Calculated properties

According to DFT-HSE06, the O vacancy in low quartz (silicon dioxide) (charge +1, spin 1/2, about C1 symmetry, nucleus: Si with 3 O at 1.62 Å, with the most spin) (remark: this charge is never the stable one) has an atomic spin population (Voronoi partitioning) of 0.725 electrons, a local s-channel spin population (PAW-sphere projection) of 0.127 electrons, a local p-channel spin population (PAW-sphere projection) of 0.163 electrons and a N_d↑ − N_d↓ in the atom's PAW sphere of 0.020 electrons.
At the scalar-relativistic Hartree-Fock level, a two-atom system of uncharged Ni and Hg in free space (lowest electronic state found, head-on collision, vs. center-of-mass energy) (remark: not checked against measurements) shows an internuclear separation at closest approach for E = 3 eV of 2.095 Å, an internuclear separation at closest approach for E = 10 eV of 1.742 Å, an internuclear separation at closest approach for E = 30 eV of 1.445 Å, an internuclear separation at closest approach for E = 100 eV of 1.143 Å, an internuclear separation at closest approach for E = 300 eV of 0.891 Å and an internuclear separation at closest approach for E = 1000 eV of 0.661 Å.
According to r2SCAN+rVV10, tetrakis(dimethylamido)molybdenum adsorbed on bare Ru(0001) surface (slab cell with a surface area of 1.01 nm²) (remark: crowded by its periodic images) has an adsorption energy of the intact molecule, negative when bound of -4.40 eV.
At the scalar-relativistic ωB97M-V level, a two-atom system of uncharged Ne and Ag in free space (lowest electronic state found, head-on collision, vs. center-of-mass energy) (remark: not checked against measurements) shows an internuclear separation at closest approach for E = 1000 eV of 0.4886 Å and an internuclear separation at closest approach for E = 3000 eV of 0.3204 Å.
According to harmonic transition-state theory on optB88-vdW//rev-vdW-DF2, the loss of one Cl atom from adsorbed SiCl2(CH3)2 to the W(110) surface, leaving SiCl(CH3)2* and Cl* (remark: the same calculation in rev-vdW-DF2 missed its lab check on barriers) has a log10(k_f/s⁻¹) at 200 °C of 7.3, a log10(k_f/s⁻¹) at 300 °C of 8.1, a log10(k_f/s⁻¹) at 400 °C of 8.8, a 300 °C reverse rate constant per site at unit coverages, log10(k/s⁻¹) of -6.4 and a log10 γ at 300 °C, γ = reaction probability per gas-surface collision of -2.1.
According to r2SCAN+rVV10, MoO2Cl2 adsorbed on a full inhibitor layer of acetylacetone (enol) (bound by Hacac → C5H7O2* + ½ H2; 2.4 per nm²) on bare Pt(111) (1.67 nm² cell) has a shortest Mo–O distance between the molecule and an inhibitor (Mo in the molecule, O in the inhibitor) of 2.28 Å, a z(Mo, precursor) − z(top heavy atom, undisturbed layer) of 1.8 Å and a net molecular charge in the adsorbed state (Bader partitioning) of -0.16 e.
According to r2SCAN + Boltzmann transport, CrB-type yttrium monosilicide (space group #63) (remark: this method missed its lab check) has a ρ_ph along the a axis at 295 K of 71.3 μΩ-cm, a b-axis phonon-limited resistivity at 295 K of 37.0 μΩ-cm, an electron-phonon resistivity at 295 K along [001] of 11.7 μΩ-cm and a ρ_ph,avg at 295 K (average over directions) of 23.8 μΩ-cm.
At the r2SCAN+rVV10 level, a free-standing wurtzite (P6_3mc) AlN(0001) slab with 6 cation layers (2×2 lateral cell of 33 Å², positive face decorated with OH⁻ and negative face with H⁺, 2 per face per cell) (remark: not checked against measurements; unsure, as the film's gap is nearly or fully closed in r2SCAN+rVV10; sensitive to the arrangement of H) shows an electron potential energy in vacuum outside the positive polar surface minus that outside the negative one of -3.04 eV.
At the PBE0-D3(BJ)//ωB97X-D3(BJ) level, the gas-phase electron-impact dissociative ionization e + WCl3(NH2) → WCl3⁺ + NH2 + 2e (remark: not checked against measurements; a ground state's spin is unsure) shows a 0 K thermochemical limit for the reaction of 11.77 eV.
At the optB88-vdW//rev-vdW-DF2 level, CHNC(CH3)NC* dissociation to CNC(CH3)NC* + H* on the CoSi(100) surface exposing both Co and Si (remark: not checked against measurements) shows a reaction energy at infinite separation of the adsorbed species of 0.37 eV.
At the r2SCAN+rVV10 level, the etch step *NiF + *F → NiF2(g) (the Ni is an adatom, and takes F from the terrace) on NiAl(110) with 4.3 F per nm² on its terrace (0.92 nm² cell) (remark: not checked against measurements; the open-shell product is less sure) shows a net reaction energy after product desorption of 3.34 eV, an E_des(product) of 3.44 eV and a desorption energy of the gaseous product from its lowest adsorbed form found of 3.68 eV.
According to binary-encounter-Bethe (BEB) theory on Hartree-Fock orbitals with an ωB97M-V threshold, gaseous WClBr3 (name: tribromochlorotungsten) (remark: not checked against measurements; Hartree-Fock's electronic state may differ from DFT's) has an electron collisional ionisation rate coefficient in a Maxwellian plasma with kT_e = 2 eV of 5.9e-16 m³/s, an electron collisional ionisation rate coefficient in a Maxwellian plasma with kT_e = 3 eV of 4.4e-15 m³/s, an electron collisional ionisation rate coefficient in a Maxwellian plasma with kT_e = 5 eV of 2.8e-14 m³/s and an electron collisional ionisation rate coefficient in a Maxwellian plasma with kT_e = 10 eV of 1.4e-13 m³/s.
At the DFT-r2SCAN level, a pair of carbon interstitials in Ir (iridium) (space group #225) (108 atoms in the defect-free supercell) (remark: not checked against measurements; may not be converged with the k-mesh) shows an E_b of the most stable configuration found (E_b > 0 for attraction) of -0.038 eV.
At the DFT-r2SCAN level, the O-H pair (O_i–H_i) in monoclinic zirconium dioxide (net charge -1 e) shows a q_Bader(O) for one atom 0.5 Å from the defect center of -1.32 e, a q_Bader(O) for one atom 2.2 Å from the defect center of -1.30 e, a q_Bader(O) for one atom 2.3 Å from the defect center of -1.35 e, a Bader charge of one O atom 2.4 Å from the defect center (lower value of the 2 types at that distance) of -1.37 e, a Bader charge of one O atom 2.4 Å from the defect center (higher value of the 2 types at that distance) of -1.28 e and a 2-atom average of the Zr net atomic charge (Bader) at 2.4 Å from the defect center of 2.66 e.
According to B3LYP-D4/C-PCM, Si(OSiH3)2(GeH3)-GeH3 in water (prior to attack on the bond marked by the dash) has an interatomic distance r(Si-Ge) for the bond to the departing group of 2.393 Å.
At the rev-vdW-DF2 level, substitutional H at the Sc site 4.9 Å below the Al/Sc-terminated Al3Sc(111) surface (H sits at the side of the vacancy, whose formation is included) shows a height of H relative to the top atomic plane of the clean surface of -3.43 Å, an off-site relaxation distance of hydrogen of 2.06 Å, a nearest-neighbor H–Al distance of 1.86 Å, a nearest-neighbor H–Sc distance of 2.02 Å, a QTAIM charge of H of -0.99 e and a largest atomic displacement in the host lattice of 0.09 Å.
According to RPBE on rescaled PBEsol geometries, the indium impurity atom on the (111) facet of Pd (palladium) (space group #225) (close-packed B step (triangular riser) of the non-reconstructed (332) vicinal face, 12.7 Å terrace width, In line density 1 per 8.2 Å of step) (remark: not checked against measurements; the binding is too near zero to tell its sign) has a terrace-to-step segregation energy (lowest-energy site on each, positive for enrichment at steps) of 0.05 eV, a step energy change Δβ per unit length (In moved from terrace to step) of -5 meV/Å, a log₁₀(θ_step/θ_terrace) for the most favorable step and terrace sites in the dilute Boltzmann limit at 25 °C of 0.8, a log₁₀(θ_step/θ_terrace) for the most favorable step and terrace sites in the dilute Boltzmann limit at 200 °C of 0.5 and a log₁₀(θ_step/θ_terrace) for the most favorable step and terrace sites in the dilute Boltzmann limit at 400 °C of 0.3.
At the r2SCAN ΔSCF level, an O atom (neighbours Zn at 1.94 Å (which has 4 O), Zn at 2.05 Å (4 O), In at 2.11 Å (4 O), In at 2.41 Å (6 O)) in amorphous InGaZnO4 of low density (5.24 g/cm³) (defect-free, quenched sample 4) (remark: not checked against measurements; a learned potential made the glass) shows a core-electron binding energy shift ΔCEBE of O 1s from the O mean in the defect-free film of 0.11 eV.
At the r2SCAN molecular dynamics level, a primary knock-on hafnium atom in HfO2 (hafnia) (monoclinic baddeleyite structure, axes a < b < c, β = 99°, bonded to 7 O, 192-atom cell at 0 K, kicked about 3° off [100], 33° from pointing at a bonded neighbour, on a line that passes 1.1 Å from the O atom 1.7 Å ahead) (remark: may be off, as a trajectory didn't conserve energy well) shows a maximum displacement of the primary knock-on atom after a recoil of 13.1 eV of 1.87 Å and a maximum displacement of the primary knock-on atom after a recoil of 14.3 eV of 2.13 Å.
According to ωB97M-V/SMD//B3LYP-D4, the aqueous cleavage of the Si-N bond of Si(NH2)(OH)2-NHSiH3 (a cluster model of silicon nitride) by HF (3 further explicit waters, etchant at 1 mol/L, associative path) (remark: this method missed its lab check; in ωB97M-V/SMD it lies below a neighboring minimum, so is no barrier from that side) has a G(TS2) − G(separated reactants) for H transfer at 25 °C of 14.1 kJ mol⁻¹ and a G_rel of the 3rd TS (2 H transfers, T = 25 °C, separated reactants as reference) of 13.8 kJ mol⁻¹.
According to r2SCAN+rVV10//rev-vdW-DF2, (CH3)3CNH2 adsorbed on Mo/N-terminated β-Mo2N(001) (remark: the same calculation in rev-vdW-DF2 missed its lab check) has an E_ads (negative if bound) of -1.75 eV and a ΔE_f (vs. CH4(g), NH3(g), H2(g)) of 1.18 eV.
At the DFT-r2SCAN level, interstitial O in non-crystalline In-Ga oxide of metal ratio In:Ga = 2:1 (site with a peroxide configuration at q = 0, O–Ga = 1.98 Å and O–In = 2.26 Å on one O, O–In = 2.22 and 2.24 Å on the other, E_F at the CBM, referenced to ½O2) (remark: a learned potential made the glass; not checked against measurements, and a related check on crystals missed; a single hole may be bound too weakly; one site in one model) shows a defect formation energy, q = -1 of 0.38 eV.
According to harmonic transition-state theory on RPBE//rev-vdW-DF2, the loss of one H atom from adsorbed CH3CHCHCCH to the Mo(321) surface, leaving CH3CCHCCH* and H* has a log10(k_f/s⁻¹) at 200 °C of 9.2, a log10(k_f/s⁻¹) at 300 °C of 9.9, a log10(k_f/s⁻¹) at 400 °C of 10.5, a 300 °C reverse rate constant per site at unit coverages, log10(k/s⁻¹) of 1.8 and a log10 γ at 300 °C, γ = reaction probability per gas-surface collision of 0.0.
At the DFT-r2SCAN level, vacancy-mediated migration of Mo in Ti5Si3 (pentatitanium trisilicide) (space group #193) (substitutional on the Ti site, paired with V_Ti) (remark: not checked against measurements; a lower path may be missing; activation energies built on it missed their lab check) shows a migration barrier E_m (∥ [001]) of 3.19 eV, an upper bound on the barrier to 3D long-range migration, E_m of 4.34 eV and a highest saddle-point energy for solute jumps, relative to the most stable solute–vacancy pair of 2.93 eV.